## C incorporated in Si(001) at ε = +3% under Bi exposure with Δμ(Bi) = −0.2 eV
r²SCAN results
surface energy σ: 0.626 J/m2
clearing potential Δμ_clear: -1.06 eV
distance to the nearest phase boundary: 0.67 eV
segregation energy E_seg: -0.141 eV